Calculated properties

crystal	symmetry	functional	result
Ta5V5Ge6	Amm2	r²SCAN	d_NN(V–V) 2.47 Å; nearest-neighbour bond length d(V–Ge) 2.51 Å; nearest-neighbour bond length d(Ta–Ge) 2.60 Å
Cs2RbBAs2	C2/c	r2SCAN+rVV10	band gap pressure coefficient 17.5 meV/GPa; computed volumetric deformation potential of the energy gap -0.29 eV; computed a_V (lowest direct gap) -0.53 eV; B 16.5 GPa
Pb2InNpCl8	P2/m	r2SCAN+rVV10 shifted to the HSE06 gap	long-wavelength refractive index 1.93; ε_∞ 3.72; RI at 589 nm 1.99; long-wavelength Δn 0.064; birefringence (λ = 589 nm) 0.073; ν_d 20
YFe2In	Pmma	r2SCAN + SOC	spin part of the magnetisation 0.70 T